Simulation summary

When a free-standing (010) film of 6 cation layers cut from polar orthorhombic (Pca21) Hf0.5Zr0.5O2 (polar axis c, Hf and Zr in alternate planes, 2×1 cell, bare, doped with 2 La for Hf and 1 O vacancy per 53 Å² cell, dopants in the second cation layer) is calculated with LDA on r2SCAN+rVV10 geometries (remark: not checked against measurements; includes a move of the O vacancy to the surface), the La dissolution energy from hexagonal-phase La2O3, with monoclinic HfO2 as by-product is -0.065 eV per La and the doping-induced shift of the dopant-side vacuum level relative to the far-side vacuum level is -0.67 eV.
When an m-ZrO2 (001) slab in vacuum (P21/c, 6 cation layers) (2×1 cell, bare, 1 La on Zr sites and 1 F on O sites per 54 Å² cell, dopants in the second cation layer) is calculated with PBEsol on r2SCAN+rVV10 geometries (remark: not checked against measurements), the La incorporation energy from hexagonal La2O3 and HF with monoclinic ZrO2 and H2O formed is -1.034 eV per La and the doping-induced shift of the dopant-side vacuum level relative to the far-side vacuum level is 0.32 eV.